DFT results

formula & space group & case & method & remark & formation energy relative to that of off-center B on V's site [eV] & ΔEf relative to the most stable B site (V-rich limit set by E_f = 0 for a native defect) [eV] & ΔEf relative to the most stable B site (Si-rich limit set by E_f = 0 for a native defect) [eV] & ΔEf relative to the most stable B site (midpoint chemical potentials) [eV] \\
\hline
VSi2 & P6222 & interstitial B next to a vacancy of V, in a hole beside the vacant site & r2SCAN & not checked against measurements & -0.96 & 3.83 & 0.00 & 1.30 \\